Simulation summary

r²SCAN predicts that Rb2NaAgTiSe4 (C222) has an average distance from Na to its 4 nearest neighbors of 2.833 Å.